First-principles data

[PBEsol on HSE06 geometries] C [Fd-3m], Sn_C–B_C pair, charge 0, spin 1/2, about C3v symmetry, nucleus: C with 1 B at 1.54 Å, 3 C at 1.54 to 1.55 Å and 1 Sn at 2.56 Å, 1.54 Å from the atom with the most spin, mean of 3 alike: isotropic HFCC for ¹³C = -4.99 MHz, axial component b of the carbon-13 hyperfine tensor (A∥ = a + 2b) = 4.28 MHz, spin density integrated over the atom's Voronoi cell = 0.034 electrons
[r2SCAN on HSE06 geometries] 4H-SiC, complex formed by vanadium on the silicon site and fluorine on the carbon site, 4H polytype, charge -1, spin 3/2, on the hexagonal site of Si and the quasi-cubic site of C, about Cs symmetry, nucleus: C with 3 Si at 1.84 to 1.85 Å and 1 V at 2.13 Å, 2.13 Å from the atom with the most spin, mean of 2 alike (remark: in a test radical the isotropic part was over 25% off the all-electron value): isotropic HFCC for ¹³C = -6.63 MHz, axial component b of the carbon-13 hyperfine tensor (A∥ = a + 2b) = -0.43 MHz